* monoclinic ZrO2, (Y_Zr + F_O) complex, charge +1, spin 1/2, on the O site with 3 Zr at a mean 2.09 Å, about C1 symmetry, nucleus: Zr with 7 O at 2.06 to 2.27 Å, 4.3 Å from the atom with the most spin: PBEsol on HSE06 geometries (remark: the isotropic part lacks core polarization) ⁹¹Zr anisotropic hyperfine coupling constant b (A∥ = a + 2b) -0.45 MHz